SnSSe (Se-Sn-S from the bottom) on HfSe2 bilayer sliding from AbC AbC to AbC BcA stacking, registry given bottom first, anions in caps, strained to a shared lattice constant a by LDA (remark: not checked against measurements) -> lattice constant a 3.685 angstrom, Δ(V_vac,top − V_vac,bottom) -93.5 mV, reversible 2D polarisation P⊥ (half the absolute change in perpendicular dipole moment per unit area) 0.414 pC/m, interlayer sliding barrier out of the AbC AbC stacking 29.13 meV per unit cell, areal energy barrier to sliding, leaving the AbC AbC stacking configuration 2.477 meV/Å², sliding barrier relative to AbC BcA stacking 5.51 meV per unit cell
a bilayer of GaSe-type Ga2SSe (Se-Ga-Ga-S from the bottom) on PtSe2 sliding from AbC AbbA to AbC BccB stacking, sites lettered from the bottom, anions in capitals, strained to a common lattice by LDA (remark: not checked against measurements) -> lattice constant a 3.648 angstrom, Δ(V_vac,top − V_vac,bottom) -120.1 mV, reversible 2D polarisation P⊥ (half the absolute change in perpendicular dipole moment per unit area) 0.532 pC/m, sliding barrier out of AbC AbbA stacking 18.62 meV per unit cell, sliding barrier normalized by interface area, starting from AbC AbbA stacking 1.616 meV/Å², ΔEs per unit cell, starting from AbC BccB stacking 16.95 meV per unit cell
bilayer of GaSe-type Ga2SSe (S-Ga-Ga-Se from the bottom) on SnS2 sliding from AbC AbbA to AbC BccB stacking, registry given bottom first, anions in caps, strained to a shared lattice constant a by optB86b-vdW (remark: not checked against measurements) -> lattice constant a 3.677 angstrom, Δ(V_vac,top − V_vac,bottom) 5.3 mV, reversible 2D polarisation P⊥ (half the absolute change in perpendicular dipole moment per unit area) 0.023 pC/m
PtSSe (Se-Pt-S from the bottom) on PtS2 bilayer sliding from AbC AbC to AbC BcA stacking, registry given bottom first, anions in caps, strained to a shared lattice constant a by rev-vdW-DF2 (remark: not checked against measurements) -> lattice constant a 3.585 angstrom, Δ(V_vac,top − V_vac,bottom) -72.4 mV, reversible 2D polarisation P⊥ (half the absolute change in perpendicular dipole moment per unit area) 0.320 pC/m
WSe2, 6 layers, stacking sequence AbA/BcB/CaC/AbA/CaC/BcB, site order: bottom to top, uppercase = anion by LDA (remark: not checked against measurements) -> in-plane lattice constant held at the single-layer value 3.252 angstrom, potential step (top vacuum minus bottom vacuum) -65.4 mV, out-of-plane 2D polarisation (positive upwards) -0.579 pC/m